Calculated properties

At the PBEsol on HSE06 geometries level, Zn on the Al site paired with an O vacancy (ZnAl–VO) in α-Al2O3 [R-3c] (charge 0, spin 1/2, about C1 symmetry, nucleus: Al with 5 O at 1.79 to 1.98 Å, 2.79 Å from the atom with the most spin) (remark: the isotropic part lacks core polarization) shows an isotropic ²⁷Al hyperfine coupling a of 30.4 MHz and an axial ²⁷Al hyperfine coupling b (A∥ = a + 2b) of 4.88 MHz. According to PBEsol on HSE06 geometries, Zn on the Al site paired with an Al vacancy (ZnAl–VAl) in AlN (charge 0, spin 1, about Cs symmetry, nucleus: Al with 4 N at 1.87 to 1.88 Å, 3.82 Å from the atom with the most spin, mean of 2 alike) (remark: the ground state is unsure; may be spin-contaminated; the isotropic part lacks core polarization) has an isotropic ²⁷Al hyperfine coupling a of -11.5 MHz and an axial ²⁷Al hyperfine coupling b (A∥ = a + 2b) of 0.53 MHz.